HISS gives V_O near the a-Al₂O₃/a-InGaZn₄O₇ interface (5.2 Å into the amorphous Al2O3 from interface 1, total charge +2, reaction: H in the O vacancy + H on a nearby anion → the vacancy + H2) (remark: one path at one site in one model; an end point may not be fully relaxed; may include a change elsewhere in the stack; more than one step, with one saddle converged; the reactants have a lower arrangement; not checked against measurements) an ETS − EIS of 0.00 eV.